Simulation summary

crystal & space group & case & functional & result \\
\hline
TaMo & R-3m & +3% isotropic strain within the (0001) plane & PBEsol & cell volume per atom 17 Å³ per atom \\
ScInGa$_2$O$_6$ & Cm & +2% isotropic strain within the (001) plane & PBE & strain-induced change in total energy 6.445 meV per atom; avg. in-plane stress (+ = tension) 4.429 GPa \\
Pb3Ge5 & P3m1 & - & PBE & mass density 6.923 g/cm3; ⟨d$_{NN}$⟩ 2.641 Å; cell parameter a 3.958 Å; unit-cell parameter c 17.41 Å; average Pb-site bond length (4 nearest neighbors) 3.278 Å \\
Cd5MnSe2Te4 & Cm & - & PBE & cell parameter a 7.851 Å; unit-cell parameter b 13.64 Å; unit-cell parameter c 7.431 Å; mass density 5.362 g/cm3; ⟨d$_{NN}$⟩ 2.696 Å; angle β between the conventional lattice vectors a and c 90.10 degrees \\